Simulation summary

| formula | symmetry | system | functional | remark | CBM effective mass [m₀] |
|---|---|---|---|---|---|
| KGeSb | P6₃mc | - | r2SCAN | - | 0.09 |
| yttrium niobate | P2₁ | - | PW91 | - | 2.00 |
| ordered Cd₀.₂₅Zn₀.₇₅Se₀.₅Te₀.₅ | P3m1 | - | r2SCAN | - | 0.11 |
| CsSnCl₂Br perovskite | P4/mmm | - | PBEsol | doubtful: the gap is so narrow that the bands may be inverted | 0.07 |
| CdAlGaS4 | P2 | 2 + 2 superlattice | PBEsol | - | 0.23 |
| AlGaN2 | P3m1 | 3 + 3 superlattice | PBE | - | 0.25 |
| AlGaAs2 | P3m1 | 3 + 3 superlattice | GLLB-SC | - | 0.12 |
| ScGaAlBP₄ | Pm | periodic 1/1 multilayer | RPBE | - | 0.46 |
| Ga₂InN₃ | P3m1 | - | PBE | doubtful: the gap is so narrow that the bands may be inverted | 0.05 |
| ferroelectric lithium niobate | R3c | - | PBE | doubtful | 1.42 |
| lead bromochloride | Cmmm | periodic 1/1 multilayer | LDA (VWN) | - | 0.32 |
| Bi₂ScFeO₆ | R3 | periodic 1/1 multilayer | PBE | doubtful | 3.81 |
| Sc2AlGaN4 | P3m1 | 1 + 1 superlattice | PBE | - | 0.26 |
| ZrSnS₃Te | P1 | periodic 1/1 multilayer | PBE | - | 0.85 |
| LiBiTiSnO₆ | R3 | periodic 1/1 multilayer | r2SCAN | - | 0.92 |
| Cs₂AgAuO₂ | Amm2 | periodic 2/2 multilayer | r2SCAN+D3(BJ) | - | 0.95 |
| KSnP | P6₃mc | - | LDA | - | 0.13 |
| ordered SrZr₀.₅Ti₀.₅O₃ | P4/mmm | periodic 2/2 multilayer | PBEsol | - | 0.64 |
| LiScSeS | P3m1 | periodic 4/4 multilayer | PBEsol | doubtful: differences from other cells or methods may come from unequal k-meshes, smearings or other settings | 1.22 |
| MgZnHgTe₃ | Imm2 | - | PBEsol | - | 0.07 |
| ordered Cd₀.₅Zn₀.₅S₀.₅Se₀.₅ | P3m1 | - | SCAN | - | 0.13 |
| Cu₂ScGaO₄ | P6̄m2 | periodic 2/2 multilayer | optB88-vdW | - | 0.59 |
| ordered ZnTe₀.₂₅Se₀.₂₅S₀.₅ | Cm | periodic 1/1 multilayer | PBEsol | - | 0.13 |
| Mg₃Zn₃SSe₅ | Cm | periodic 1/1 multilayer | GLLB-SC | - | 0.18 |
| Sn2SeS | Pmc21 | - | rev-vdW-DF2 | - | 0.19 |
| ordered Al₀.₅Ga₀.₅P₀.₅As₀.₅ | P4̄m2 | periodic 4/4 multilayer | LDA | - | 0.32 |
| CsKSn2P2 | P3m1 | 2 + 2 superlattice | PBEsol | - | 0.14 |
| ordered Cd₀.₅Zn₀.₅Se₀.₂₅Te₀.₇₅ | Pmm2 | - | PBEsol | - | 0.05 |
| KTlPb2I6 | C2/m | 2 + 2 superlattice | r2SCAN | - | 0.42 |
| KLiNb2O6 | R3 | - | r2SCAN+D3(BJ)-ATM | - | 1.16 |
| Sc₄AlInN₆ | Pmmn | periodic 2/2 multilayer | PBE | - | 0.39 |
| ordered In₀.₅Al₀.₂₅Ga₀.₂₅P₀.₅As₀.₅ | Pm | periodic 3/3 multilayer | PBE | - | 0.05 |